Calculated properties

gallium nitride (GaN), Sc substituting for Ga complexed with Zn substituting for Ga, charge 0, spin 1/2, about Cs symmetry, nucleus: N with 3 Ga at 1.95 Å and 1 Zn at 2.22 Å, with the most spin
functional: r²SCAN on HSE06 geometries
CQ(¹⁴N): 2.17 MHz
N↑ − N↓ in the atom's Voronoi cell: 0.392 electrons

decomposition of CH3CH(CH3)OH* to CH3CH(CH3)O* + H* over Ir(111) in the presence of coadsorbed cyclopentadienyl (Cp) at 1.9 nm⁻², surface cell area 1.61 nm²
functional: RPBE//rev-vdW-DF2
remark: the layer has a lower arrangement that the search missed; the reactant is unbound in this method, so this means little
barrier height from the adsorbed reactant to the transition state: 0.66 eV